Compound  Symmetry  Case  Theory  Remark  Surface energy per unit area [J m⁻²]  measured
Pb2SeTe(11-20) surface  R-3m  9.0 Å film  PET-OMat-S (machine-learned potential)  -  0.2  -
ZrTiO4  P21212  (001) surface, 11.4 Å film  optB88-vdW  -  2.6  -
β-MoSi2(0001) surface  P6222  8.8 Å film  DFT (PBEsol)  -  2.3  -
Ba6SiGeI4(010) surface  Fdd2  10.7 Å film  PW91  doubtful: it includes the strain energy of another functional's geometry  0.3  -
Al2NP(11-20) surface  P3m1  6.9 Å film  LAK  doubtful: it includes the strain energy of another functional's geometry  0.4  -
CuTe(110) surface  Fm-3m  9.5 Å film  DFT (LDA)  doubtful: it includes the strain energy of another functional's geometry  0.7  -
CuPt-ordered InGaSb2(11-20) surface  -  6.7 Å film  SevenNet-l3i5 (machine-learned potential)  -  0.3  -
NiCuIn(11-20) surface  P3m1  10.6 Å film  MACE-MPA-0 (machine-learned potential)  -  1.0  -
rock-salt MgS  Fm-3m  (001) surface, 7.8 Å film  DFT (r2SCAN)  -  0.5  -
galena (PbS)  -  (001) facet, 11.9 Å film  DFT (r2SCAN)  -  0.2  -
Ga5NP3As(100) surface  Imm2  3.8 Å film  DFT (LDA)  doubtful: it includes the strain energy of another functional's geometry  0.7  -
MnZnTe2(10-10) surface  P-3m1  7.1 Å film  MACE-MPA-0 (machine-learned potential)  -  0.2  -
PdPt2Co3O6(010) surface  C2/m  4.2 Å film  SevenNet-0 (machine-learned potential)  -  0.7  -
CoPd2Ni2(110) surface  I4mm  5.6 Å film  PET-OMat-S (machine-learned potential)  -  1.9  -
PdNiGeSi(010) surface  Pmc21  11.8 Å film  PET-OMat-S (machine-learned potential)  -  1.3  -
Cu3Al(010) surface  P21/m  6.7 Å film  DFT (PBEsol)  -  1.7  -
RhCu  P-6m2  (11-20) surface, 5.3 Å film  DFT (PBEsol)  doubtful: it includes the strain energy of another functional's geometry  2.3  -
cassiterite (SnO2)  -  (001) facet, 6.4 Å film  PET-OMat-S+D3(BJ) (machine-learned potential)  -  1.9  -
CoNiSi4(110) surface  I41/amd  3.8 Å film  SevenNet-l3i5 (machine-learned potential)  -  1.5  -
Ag2CuSn(100) surface  Pmn21  4.6 Å film  DFT (PBE)  doubtful: it includes the strain energy of another functional's geometry  0.6  -
TaNbO5(010) surface  P21/m  7.7 Å film  MACE-MPA-0+D3(BJ) (machine-learned potential)  -  0.8  -
Ga3PAs2(100) surface  Imm2  4.0 Å film  r2SCAN+D3(BJ)-ATM  doubtful: it includes the strain energy of another functional's geometry  0.7  -
NaCl-type HfC(001) surface  -  16.1 Å film  DFT (LDA)  doubtful: it includes the strain energy of another functional's geometry  2.1  HfC (phase not stated): mean surface energy = 1.825 J/m² (1773 K, multiphase equilibrium)
fcc Pt(001) surface  -  15.7 Å film  PET-OMat-S (machine-learned potential)  -  1.9  Pt (Fm-3m): mean surface energy = 2.28 J/m² (at the melting point)